Ba₃Sc₄O₉ (R-3m, no. 166), (02-27) surface plane, terminated by Ba₃Sc₄O₉ over Ba₃Sc₄O₉; r2SCAN meta-GGA; occupied surface-state energy referenced to the valence band top 0.57 eV; energy separation of unfilled surface states below the conduction-band bottom 0.62 eV; direction-averaged surface stress (tensile positive) 1.2 N/m
beta-zinc pyrovanadate, (010) surface plane, terminated by Zn over 2 O; r2SCAN meta-GGA; occupied surface-state energy referenced to the valence band top 0.12 eV; direction-averaged surface stress (tensile positive) 0.7 N/m
Rb₄Fe₂O₅ (C2/c, no. 15), (11-1) surface plane, terminated by RbO over Rb; r²SCAN+U; occupied surface-state energy referenced to the valence band top 0.26 eV; direction-averaged surface stress (tensile positive) 0.4 N/m
barium copper sulfur fluoride (BaCuSF) (P4/nmm, no. 129), (102) surface plane, terminated by CuF over Ba; r2SCAN meta-GGA; occupied surface-state energy referenced to the valence band top 0.19 eV; direction-averaged surface stress (tensile positive) 1.0 N/m
KTeOF3 (P21), (20-1) surface, ending in half a plane of F over K, Te, half a plane of F and O2F2; r2SCAN meta-GGA; occupied surface-state energy referenced to the valence band top 0.15 eV; energy separation of unfilled surface states below the conduction-band bottom 0.22 eV; direction-averaged surface stress (tensile positive) 0.0 N/m
Rb₄CdBr₆ (R-3c, no. 167), (10-11) surface plane, terminated by a half-occupied layer of Cd over Br; r²SCAN+rVV10; occupied surface-state energy referenced to the valence band top 0.99 eV; direction-averaged surface stress (tensile positive) 0.1 N/m
H-type lanthanum disilicate, (100) surface plane, terminated by O over Si, O, LaO, La, 6 O, LaSi, 2 Si and O; r2SCAN meta-GGA; occupied surface-state energy referenced to the valence band top 0.50 eV; energy separation of unfilled surface states below the conduction-band bottom 0.19 eV; direction-averaged surface stress (tensile positive) 1.4 N/m
AgCd2GaS4 (Pmn21), (010) surface, ending in Cd2S2 over GaS; r2SCAN meta-GGA; occupied surface-state energy referenced to the valence band top 0.16 eV; direction-averaged surface stress (tensile positive) 0.1 N/m